Q: What does HSE06 give for GaAl3O6 [Imm2]?
A: The net magnetic moment is 0.00 μB per atom.

Q: What does r²SCAN give for Nb5BiO15 [P-1]?
A: The volume is 12.3 Å³ per atom.

Task: estimate the r²SCAN result for a (0001) slab of Sn3BN3 [P6_3/m].
Answer: surface energy 0.46 J/m²

Task: estimate the r2SCAN+rVV10 result for a (100) slab of As2TeSe2 [C2/m].
Answer: surface energy 0.21 J/m²

Task: estimate the r²SCAN result for Mg6BiLaO9 [P2_1/m].
Answer: bulk modulus 99 GPa

Task: estimate the r²SCAN result for a (221) slab of Al3Au2AgTi3 [Cmcm].
Answer: surface energy 1.22 J/m²

Task: estimate the r2SCAN+rVV10 result for TiSnO4 [P2/c].
Answer: volume 10.9 Å³ per atom

Task: estimate the r2SCAN+rVV10 result for Na4Ag2MnCl8 [C2/m].
Answer: formation energy -1.65 eV per atom